DFT results

RPBE at r²SCAN's lattice predicts that the hydrogen–vacancy complex (Hᵢ–Vac_{In}) in ZnGaInO₄ [P2/m, No. 10] (Ga and Zn ordered in rows, charge -2, Cs symmetry, local vibrational mode: the highest of 3, mainly a stretch of O-H) has a harmonic frequency ω of 3522 cm^-1.

rev-vdW-DF2 predicts that the band of the umbrella of CH3 bonded to C (one mode per cell) at the reacting site before the step Et* + H* → C2H6 (earlier: C2H6 dissociates at a bond to H) on uncovered (0001) face of ruthenium (A_cell = 1.0 nm²) (remark: such values missed their lab check in r2SCAN+rVV10) has a harmonic frequency ω of 1344 cm^-1.

HSE06 at r²SCAN's lattice predicts that Cl on O's site next to interstitial H in monoclinic ZrO2 [P21/c] (charge 0, at a 3-fold site of O, C1 symmetry, local vibrational mode: the highest of 3) has a harmonic mode frequency ω (72-site supercell, Brillouin zone sampled at one point) of 1510 cm^-1.

rev-vdW-DF2 predicts that the band of the bend of OH bonded to two Al and Hf (the lower in wavenumber of 2 such; 2 modes per cell) at the reacting site after the step O-HfCl3* + H2O → O-HfCl2(OH)* + HCl (earlier: HfCl4 binds at O-H and loses Cl as HCl) on α-Al₂O₃(0001) (hydroxylated, bridging OH: 15.3 nm⁻²) (A_cell = 1.4 nm²) (remark: such values missed their lab check in r2SCAN+rVV10; the product may have lower forms; less sure, as it couples to atoms that were held) has an intensity-weighted harmonic frequency ΣI_iω_i/ΣI_i of 831 cm^-1.

RPBE at r²SCAN's lattice predicts that the hydrogen–phosphorus complex (Hᵢ–P_{N}) in GaN (charge -1, Cs symmetry, local vibrational mode: the highest of 3, mainly a stretch of Ga-H) has a harmonic frequency ω of 1735 cm^-1.

PBEsol at r²SCAN's lattice predicts that a carbon-on-oxygen substitution (CO) in ZnO (charge -1, Cs symmetry, local vibrational mode: the highest of 3, mainly a stretch of Zn-C) (remark: its lab check passed, but had no case like this) has a harmonic frequency ω of 630 cm^-1.

PBEsol at r²SCAN's lattice gives B on Mg's site next to a vacancy of O in MgO [Fm-3m] (charge +3, Cs symmetry, local vibrational mode: the 3rd highest of 4, mostly of atoms other than the defect's B) (remark: its lab check passed, but had no case like this) a harmonic frequency ω of 848 cm^-1.

rev-vdW-DF2 gives the band of the umbrella of CH3 bonded to C (one mode per cell) at the reacting site after the step EtSH → SEt* + H* (EtSH dissociates at a bond to H) on uncovered (110) face of molybdenum (A_cell = 1.1 nm²) (remark: such values missed their lab check in r2SCAN+rVV10; the product may have lower forms) a harmonic frequency ω of 1355 cm^-1.

r²SCAN+rVV10 gives the band of the bend of OH bonded to three In (the lower in wavenumber of 2 such; 3 modes per cell) at the reacting site before the step O-H* + HfCl4 → O-HfCl3* + HCl on hydroxylated bixbyite In2O3(111), with 3.4 bridging OH per nm² (1.8 nm² cell) (remark: such values missed their lab check in r2SCAN+rVV10) an intensity-weighted harmonic frequency ΣI_iω_i/ΣI_i of 575 cm^-1 and a harmonic frequency with H replaced by D of 430 cm^-1.

rev-vdW-DF2 gives the band of the rock of CH3 bonded to Si (the 2nd highest in wavenumber of 3 such; 2 modes per cell) at the reacting site after the step Si-H* + SiMe3(NMe2) → Si-SiMe3* + HNMe2 on 4H-SiC(0001) slab with one H adsorbed on every first-layer Si atom (A_cell = 1.0 nm²) (remark: the product may have lower forms) an intensity-weighted harmonic frequency ΣI_iω_i/ΣI_i of 746 cm^-1.

r²SCAN gives interstitial O in α-quartz SiO2 [P3221] (charge 0, C1 symmetry, local vibrational mode: the highest of 2, in a phonon gap) (remark: its lab check passed, but had no case like this) a harmonic frequency ω of 1007 cm^-1, an ω_harm (¹⁶O→¹⁸O at defect O) of 991 cm^-1 and a harmonic wavenumber ν̃ with oxygen-18 substituted for one oxygen-16 atom at a distance of 1.48 Å from the defect's oxygen of 982 cm^-1.

GGA-PBEsol gives the band of the skeletal bend at CH bonded to two C and Hf (mixed with the bend of CH bonded to two C and Hf; 2 modes per cell) at the reacting site after the step N-H* + Hf(MeCp)2Me(OMe) → N-Hf(MeCp)2(OMe)* + CH4 on β-Si3N4(0001) with 6.0 NH2 and 6.0 NH per nm² (1.5 nm² cell) (remark: such values missed their lab check in r2SCAN+rVV10; the product may have lower forms) an intensity-weighted harmonic frequency ΣI_iω_i/ΣI_i of 838 cm^-1.

r²SCAN gives the oxygen–nitrogen complex (Oᵢ–Nᵢ) in Si (charge +1, Cs symmetry, local vibrational mode: the highest of 6) a harmonic frequency ω of 1008 cm^-1, a harmonic mode frequency ω (64-site supercell, Brillouin zone sampled at one point) of 1011 cm^-1, a ν̃_harm (¹⁴N → ¹⁵N at the defect's N) of 980 cm^-1 and an ω_harm (¹⁶O→¹⁸O at defect O) of 1005 cm^-1.

RPBE at r²SCAN's lattice gives hydrogen in an interstitial position (Hᵢ) in sinoite (Si₂N₂O) (charge +1, C1 symmetry, local vibrational mode: the only one, mainly a stretch of N-H) a harmonic frequency ω of 3219 cm^-1.

GGA-PBEsol predicts that the band of the Ge-Cl stretch of Cl bonded to Ge (mixed with the motion of the slab's own bonds; 9 modes per cell) on Ge(111):Cl with one Cl on every atop site (A_cell = 1.2 nm²) has an intensity-weighted harmonic frequency ΣI_iω_i/ΣI_i of 425 cm^-1.

GGA-PBEsol gives the band of the C-H stretch of CH3 bonded to N (the 3rd highest in wavenumber of 3 such; one mode per cell) at the reacting site after the step SiMe3(NMe2) → SiMe3* + NMe2* on (1̄11)-oriented monoclinic HfO₂ with a bare surface (A_cell = 1.3 nm²) (remark: such values missed their lab check in r2SCAN+rVV10; the product may have lower forms) a harmonic frequency ω of 2671 cm^-1.

HSE06 at r²SCAN's lattice predicts that the carbon–arsenic complex (Cᵢ–As_{C}) in cubic diamond (C) (charge 0, Cs symmetry, local vibrational mode: the 3rd highest of 4 found about its light atoms) (remark: the defect's name may not fit its relaxed structure; the defect has a further local mode, which wasn't calculated) has a harmonic frequency ω of 1487 cm^-1.

ωB97X-D3(BJ) gives gaseous AsF2⁺ (singlet, cation of: arsenic difluoride) a harmonic vibrational frequency of mode 1 of 3 (ascending order) of 308 cm^-1, a harmonic vibrational frequency of mode 2 of 3 (ascending order) of 837 cm^-1 and a harmonic vibrational frequency of mode 3 of 3 (ascending order) of 854 cm^-1.

ωB97X-D3(BJ) predicts that gaseous AlH(SH) (name: hydrido(sulfanyl)aluminium) has a harmonic vibrational frequency of mode 1 of 6 (ascending order) of 382 cm^-1, a harmonic vibrational frequency of mode 2 of 6 (ascending order) of 476 cm^-1, a harmonic vibrational frequency of mode 3 of 6 (ascending order) of 512 cm^-1, a harmonic vibrational frequency of mode 4 of 6 (ascending order) of 718 cm^-1, a harmonic vibrational frequency of mode 5 of 6 (ascending order) of 1869 cm^-1 and a harmonic vibrational frequency of mode 6 of 6 (ascending order) of 2754 cm^-1.

PBEsol at r²SCAN's lattice predicts that hydrogen in an interstitial position (Hᵢ) in c-BN (charge +1, Cs symmetry, local vibrational mode: the highest of 2, mainly a stretch of N-H) (remark: rough, as the stretch pulls hard on its neighbours) has a harmonic frequency ω of 3129 cm^-1.

rev-vdW-DF2 predicts that the band of the bend of AsH bonded to As and two Ga (the higher in wavenumber of 2 such; 4 modes per cell) on GaAs(100)-(2×2), ending in As dimers with one H each (A_cell = 1.3 nm²) has an intensity-weighted harmonic frequency ΣI_iω_i/ΣI_i of 592 cm^-1.

ωB97X-D3(BJ) gives gaseous WO2Br⁻ (singlet, anion of: bromodioxotungsten) a harmonic vibrational frequency of mode 1 of 6 (ascending order) of 109 cm^-1, a harmonic vibrational frequency of mode 2 of 6 (ascending order) of 126 cm^-1, a harmonic vibrational frequency of mode 3 of 6 (ascending order) of 218 cm^-1, a harmonic vibrational frequency of mode 4 of 6 (ascending order) of 336 cm^-1, a harmonic vibrational frequency of mode 5 of 6 (ascending order) of 951 cm^-1 and a harmonic vibrational frequency of mode 6 of 6 (ascending order) of 1020 cm^-1.

HSE06 at r²SCAN's lattice gives interstitial P in zinc-blende GaP [F-43m] (charge +1, Cs symmetry, local vibrational mode: the 2nd highest of 6 found about its light atoms, mainly a stretch of Ga-P) (remark: further local modes may be missing) a harmonic mode frequency ω (64-site supercell, Brillouin zone sampled at one point) of 467 cm^-1.

r²SCAN predicts that the oxygen–oxygen complex (Oᵢ–Oᵢ) in β-Ga₂O₃ (charge -2, Ci symmetry, local vibrational mode: the only one, mainly a stretch of O-O) (remark: its lab check passed, but had no case like this) has a harmonic frequency ω of 1028 cm^-1 and a harmonic frequency with ¹⁸O replacing ¹⁶O at both O sites of the defect of 970 cm^-1.